{"compound": "TaPtSe₄", "space_group": "P-3m1, No. 164", "system": "neutral Ta interstitial (Taᵢ), 24-atom simulation cell, with respect to the elemental phases", "method": "r2SCAN+rVV10", "remark": "doubtful: it includes the strain energy of another functional's geometry", "E_f [eV]": 0.25}
{"compound": "TaNbVN₃", "space_group": "P3, No. 143", "system": "neutral Nb vacancy (Vac_Nb), 36-atom simulation cell, with respect to the elemental phases", "method": "SevenNet-0 (machine-learned potential)", "E_f [eV]": 1.72}
{"compound": "L12 ScAl₃", "system": "neutral N interstitial defect (Nᵢ), scandium-rich, 32 atoms/cell", "method": "PBEsol", "E_f [eV]": -0.71}
{"compound": "TaSe₂", "space_group": "P6₃/mmc, No. 194", "system": "neutral O interstitial defect (Oᵢ), selenium-rich, 24 atoms/cell", "method": "PBE", "remark": "doubtful: it includes the strain energy of another functional's geometry", "E_f [eV]": -1.10}
{"compound": "Si₂SnGeO₈", "space_group": "Cmm2, No. 35", "system": "neutral Si vacancy (VSi) (site 1 of 2), 24-atom simulation cell, with respect to the elemental phases", "method": "PBEsol", "remark": "doubtful", "E_f [eV]": 13.90}
{"compound": "PtNiAl3", "space_group": "Cm", "system": "neutral Pt vacancy, under -0.5% of biaxial strain in the (11-20) plane, 30-atom cell, from the pure elements", "method": "revPBE", "remark": "doubtful: it includes the strain energy of another functional's geometry", "E_f [eV]": 2.77}
{"compound": "TiAgAl2", "space_group": "P4/mmm", "system": "neutral Ag vacancy, 32-atom cell, from the pure elements", "method": "RPBE", "remark": "doubtful: it includes the strain energy of another functional's geometry", "E_f [eV]": 0.28}
{"compound": "BiSbS₃", "space_group": "P-1, No. 2", "system": "neutral Li interstitial defect (Liᵢ), 30-atom simulation cell, with respect to the elemental phases", "method": "r²SCAN", "remark": "doubtful: it includes the strain energy of another functional's geometry", "E_f [eV]": -0.95}
{"compound": "CoNiGeSi", "space_group": "Pmn2₁, No. 31", "system": "neutral Si on the Ge site (SiGe), 32-atom simulation cell, with respect to the elemental phases", "method": "PW91", "remark": "doubtful: it includes the strain energy of another functional's geometry", "E_f [eV]": -0.61}
{"compound": "AgCuI₂", "space_group": "P3m1, No. 156", "system": "neutral I vacancy (VI) (next to 1 Ag and 3 Cu), 36-atom simulation cell, with respect to the elemental phases", "method": "rVV10", "remark": "doubtful: it includes the strain energy of another functional's geometry", "E_f [eV]": 4.05}
{"compound": "HfTiNbN₃", "space_group": "Imm2, No. 44", "system": "neutral Hf vacancy (VHf), 30-atom simulation cell, with respect to the elemental phases", "method": "r²SCAN", "remark": "doubtful: it includes the strain energy of another functional's geometry", "E_f [eV]": 1.88}
{"compound": "Ge₂SiN₄", "space_group": "Cc, No. 9", "system": "neutral Ge on the Si site (GeSi), 28-atom simulation cell, with respect to the elemental phases", "method": "RPBE", "remark": "doubtful: it includes the strain energy of another functional's geometry", "E_f [eV]": 2.31}